Calculated properties

## MgSbAs (I2_12_12_1)
r2SCAN results
formation energy from the elements: -0.34 eV per atom

## NaAlPo2 (I4/mcm)
r2SCAN results
formation energy from the elements: -0.60 eV per atom

## Hf2Ti3ZrN6 (P-3m1)
PET-MAD-S 1.6 (machine-learned potential) results
formation energy from the elements: -1.94 eV per atom

## Ti4ZrN4 (I4/m)
r2SCAN results
formation energy from the elements: -1.78 eV per atom

## CdSn3TeSSe2 (Amm2)
SevenNet-0 (machine-learned potential) results
formation energy from the elements: -0.40 eV per atom

## SrAl2Te4 (P4/nbm)
PET-OMAD-S (machine-learned potential) results
formation energy from the elements: -0.82 eV per atom

## ZrTiNbN3 (P3m1)
vdW-DF3-opt1 results
formation energy from the elements: -1.76 eV per atom

## InGaTlSb3 (Cc)
HSE06 results
formation energy from the elements: -0.12 eV per atom

## Sr2SbAs5 (Cm)
r2SCAN results
formation energy from the elements: -0.67 eV per atom

## KScO2 (P6_3/mmc)
r²SCAN+D3(BJ)-ATM results
formation energy from the elements: -3.09 eV per atom

## Zr3MoCN3 (Amm2)
rMS-RPBEl results
remark: doubtful: it includes the strain energy of another functional's geometry
formation energy from the elements: -1.10 eV per atom

## Ti4VC4 (I4/m)
SCAN results
remark: doubtful: it includes the strain energy of another functional's geometry
formation energy from the elements: -0.90 eV per atom

## ZnRuGa (Cmcm)
optB88-vdW results
remark: doubtful: it includes the strain energy of another functional's geometry
formation energy from the elements: -0.11 eV per atom

## Zr8CN (Fm-3m)
SevenNet-l3i5 (machine-learned potential) results
formation energy from the elements: -0.51 eV per atom

## Hf2NbZn (P4/mmm)
rSCAN results
formation energy from the elements: -0.09 eV per atom

## Rb2NaIrCl6 (Fm-3m)
MACE-MPA-0+D3(BJ) (machine-learned potential) results
formation energy from the elements: -1.57 eV per atom

## BaSrPb2Br8 (P-1)
rVV10 results
formation energy from the elements: -1.79 eV per atom

## NaIn2SbTe2 (I-4m2)
PET-OMAD-S (machine-learned potential) results
formation energy from the elements: -0.36 eV per atom

## HfFeIrTl (F-43m)
TM results
formation energy from the elements: -0.13 eV per atom

## BeCuF4 (P2_1/c)
HSE06 results
formation energy from the elements: -2.43 eV per atom

## RuSn4P4 (P1)
PBEsol results
formation energy from the elements: -0.18 eV per atom

## Ga4SeTe5 (R-3m)
r²SCAN+rVV10 results
formation energy from the elements: -0.24 eV per atom

## Cd2SnSSe2 (P3m1)
MACE-MPA-0 (machine-learned potential) results
formation energy from the elements: -0.47 eV per atom

## SrPb5S6 (C2/m)
PBEsol results
formation energy from the elements: -0.84 eV per atom